Calculated properties

Mo((CH3)3CN)2(N(CH3)2)2 adsorbed on Si-terminated tetragonal MoSi2(112) by rev-vdW-DF2 => shortest Mo–Si bond length between adsorbate and surface 2.80 Å, shortest molybdenum-molybdenum bond from adsorbate to surface 3.02 Å, shortest N–Si bond length between adsorbate and surface 1.75 Å, maximum C–C bond distance in the adsorbate 1.54 Å, longest intra-adsorbate Mo-N bond length 2.48 Å, longest intra-adsorbate C-N bond length 1.50 Å
MoCl5 adsorbed on Si-terminated Mo5Si3(110) by rev-vdW-DF2 => shortest Mo–Si bond length between adsorbate and surface 2.65 Å, shortest molybdenum-molybdenum bond from adsorbate to surface 3.25 Å, shortest Cl–Si bond length between adsorbate and surface 2.26 Å, shortest Cl–Mo bond length between adsorbate and surface 2.46 Å, longest intra-adsorbate Mo-Cl bond length 2.57 Å
surface-bound MoOI$_{2}$ on silicon-terminated Mo$_{3}$Si(110) by rev-vdW-DF2 => shortest Mo–Si bond length between adsorbate and surface 2.42 Å, shortest molybdenum-molybdenum bond from adsorbate to surface 2.70 Å, shortest I–Si bond length between adsorbate and surface 2.97 Å, shortest I–Mo bond length between adsorbate and surface 2.97 Å, shortest O–Si bond length between adsorbate and surface 1.74 Å, shortest O–Mo bond length between adsorbate and surface 2.17 Å